{"formula": "intermediate of the gas-phase silylation Ti(N(CH3)2)4 + SiH2Cl2 → Ti(N(CH3)2)3(SiHCl2) + HN(CH3)2", "case": "2S + 1 = 1, sole reacting bonds: old Ti-N, new H-N", "xc": "PBE0-D3(BJ)//ωB97X-D3(BJ)", "remark": "not checked against measurements", "enthalpy at 298 K relative to the separated reactants [kJ/mol]": 51.4}
{"formula": "reactant-side complex (gas-phase oxidative addition, Co(CO)3 + CH4 → CoH(CH3)(CO)3)", "case": "doublet state", "xc": "ωB97M-V//ωB97X-D3(BJ)", "remark": "not checked against measurements", "enthalpy at 298 K relative to the separated reactants [kJ/mol]": 4.4}
{"formula": "reactant complex of the gas-phase ligand exchange Rh(EtCp)(cod) + Al(CH3)3 → Rh(CH3)(cod) + Al(EtCp)(CH3)2", "case": "singlet; cod: 1,5-cyclooctadiene", "xc": "PW6B95-D3(BJ)//ωB97X-D3(BJ)", "remark": "not checked against measurements", "enthalpy at 298 K relative to the separated reactants [kJ/mol]": -44.7}
{"formula": "gas-phase reactant complex of Sc(N(CH3)2)3 + N2H4 -> Sc(N(CH3)2)2(NH2NH) + HN(CH3)2 (protolysis)", "case": "in the singlet electronic state", "xc": "PBE0-D3(BJ)//ωB97X-D3(BJ)", "remark": "not checked against measurements", "enthalpy at 298 K relative to the separated reactants [kJ/mol]": -112.5}
{"formula": "the reactant complex of the gas-phase ligand exchange ScCp2Cl + Si2H6 → ScHCp2 + SiH3SiH2Cl", "case": "singlet", "xc": "PBE0-D3(BJ)//ωB97X-D3(BJ)", "remark": "not checked against measurements", "enthalpy at 298 K relative to the separated reactants [kJ/mol]": -31.1}
{"formula": "initial complex [Ta(N(CH3)2)5, H] of the gas-phase abstraction channel giving Ta(CH3NCH2)(N(CH3)2)4 + H2", "case": "doublet state", "xc": "r2SCAN-D4//ωB97X-D3(BJ)", "remark": "not checked against measurements", "enthalpy at 298 K relative to the separated reactants [kJ/mol]": -71.0}
{"formula": "pre-reactive complex in the gas-phase reaction of NbI5 with HN(CH3)2 forming Nb(N(CH3)2)I4 and HI", "case": "in the singlet electronic state", "xc": "PBE0-D3(BJ)//ωB97X-D3(BJ)", "remark": "not checked against measurements", "enthalpy at 298 K relative to the separated reactants [kJ/mol]": -98.4}
{"formula": "product complex of the gas-phase ligand exchange Ti(CH3)Cl3 + Al(N(CH3)2)3 → Ti(N(CH3)2)Cl3 + Al(N(CH3)2)2(CH3)", "case": "in the singlet electronic state", "xc": "PW6B95-D3(BJ)//ωB97X-D3(BJ)", "remark": "not checked against measurements", "enthalpy at 298 K relative to the separated reactants [kJ/mol]": -188.5}
{"formula": "entrance-channel complex of the gas-phase Ti(CH3)Cl3 + N2H4 → Ti(NH2NH)(CH3)Cl2 + HCl protolysis", "case": "in the singlet electronic state", "xc": "ωB97M-V//ωB97X-D3(BJ)", "remark": "not checked against measurements", "enthalpy at 298 K relative to the separated reactants [kJ/mol]": -72.7}
{"formula": "the reactant complex of the gas-phase protolysis IrCl(CO)3 + HN(CH3)2 → Ir(N(CH3)2)(CO)3 + HCl", "case": "singlet", "xc": "r2SCAN-D4//ωB97X-D3(BJ)", "remark": "not checked against measurements", "enthalpy at 298 K relative to the separated reactants [kJ/mol]": -46.9}
{"formula": "an intermediate of the gas-phase insertion RhCl3 + SiHCl → Rh(SiHCl2)Cl2", "case": "singlet, with both the old and the new bonds", "xc": "PW6B95-D3(BJ)//ωB97X-D3(BJ)", "remark": "not checked against measurements; a ground state's spin is unsure", "enthalpy at 298 K relative to the separated reactants [kJ/mol]": -374.0}
{"formula": "the reactant complex of the gas-phase ligand exchange MoO2Cl2 + In(CH3)3 → MoO2(CH3)Cl + In(CH3)2Cl", "case": "singlet", "xc": "ωB97M-V//ωB97X-D3(BJ)", "remark": "not checked against measurements", "enthalpy at 298 K relative to the separated reactants [kJ/mol]": -24.9}
{"formula": "reactant complex of the gas-phase abstraction TaH3Cp2 + CH3 → TaH2Cp2 + CH4", "case": "doublet state", "xc": "PBE0-D3(BJ)//ωB97X-D3(BJ)", "remark": "not checked against measurements; strong spin-orbit coupling is left out", "enthalpy at 298 K relative to the separated reactants [kJ/mol]": -6.6}
{"formula": "entrance-channel complex of the gas-phase IrCl3 + N2H4 → Ir(NH2NH)Cl2 + HCl protolysis", "case": "triplet state", "xc": "ωB97M-V//ωB97X-D3(BJ)", "remark": "not checked against measurements; strong spin-orbit coupling is left out", "enthalpy at 298 K relative to the separated reactants [kJ/mol]": -187.8}
{"formula": "the product complex of the gas-phase abstraction Ru(C2H5)Cp(CO)2 + O → Ru(C2H4)Cp(CO)2 + OH", "case": "triplet", "xc": "ωB97M-V//ωB97X-D3(BJ)", "remark": "not checked against measurements", "enthalpy at 298 K relative to the separated reactants [kJ/mol]": -144.7}
{"formula": "reactant complex of the gas-phase ligand exchange Ni(tmeda)Cl2 + SiH3N(CH3)2 → Ni(N(CH3)2)(tmeda)Cl + SiH3Cl", "case": "triplet; tmeda: tetramethylethylenediamine", "xc": "PW6B95-D3(BJ)//ωB97X-D3(BJ)", "remark": "not checked against measurements", "enthalpy at 298 K relative to the separated reactants [kJ/mol]": -43.7}